DFT results

When Nb6Mo (#12) is calculated with r²SCAN+rVV10, the density of states N(E) averaged over approximately EF ± 0.2 eV is 1.167 states/eV per atom.
We ran PBEsol+D3 on InGa3Al2P6 (#8) (remark: doubtful: it includes the strain energy of another functional's geometry) and found that its E_f is -0.41 eV per atom.
When CaSWO6 (#143) is calculated with DFT (PBEsol), the crystallographic density Dx is 4.861 g/cm^3, the ⟨dNN⟩ is 1.734 Å, the lattice constant a is 5.253 Å, the cell parameter along the c axis is 5.032 Å and the mean bond length between the Ca site and its 9 nearest neighbours is 2.669 Å.
When Ge6SiO8 (#216) is calculated with hybrid DFT (HSE06), the calculated direct band gap is 3.642 eV.
When Mg3ZrPd4 (P4/mmm) is calculated with DFT (r2SCAN), the crystallographic density Dx is 7.446 g/cm^3, the ⟨dNN⟩ is 2.760 Å, the lattice constant a is 3.143 Å, the cell parameter along the c axis is 13.31 Å and the mean bond length between the Zr site and its 14 nearest neighbours is 3.035 Å.
When Ti2CSb (P63/mmc) is calculated with CHGNet 0.3.0 (machine-learned potential) (remark: without LO-TO splitting), the highest optical phonon frequency at Γ is 504 cm⁻¹.
We ran PET-OMAD-S (machine-learned potential) on SiC (P3m1) (-3% uniaxial strain along [11-20]) and found that its lowest q = 0 optical phonon frequency ν_opt (minus sign if imaginary) is 158.2 cm⁻¹.
When Fr2Li3I4Br (#12) is calculated with DFT (r2SCAN), the harmonic average of the effective mass of holes over crystal directions is 1.260 m0, the highest Gamma-point phonon wavenumber of the calculated cell is 314.5 cm⁻¹ and the ΔH_mix relative to Fr2Li3I5 (C2/m) and Fr2Li3Br5 (C2/m) is -7.055 meV per atom.